[r2SCAN] Gd₃AlO₆ (012̄) surface (P1̄, No. 2): E_surf = 0.92 J m⁻²
[r2SCAN] Fe₅AlSi₄ (112) surface (P4/mmm, No. 123), spin-unpolarized: E_surf = 2.63 J m⁻²
[r2SCAN] La₂HfO₅ (101) surface (Pnma, No. 62): E_surf = 0.99 J m⁻²
[r2SCAN] Zr₃Cu₄Si₂ (112̄0) surface (P6̄2m, No. 189): E_surf = 2.07 J m⁻²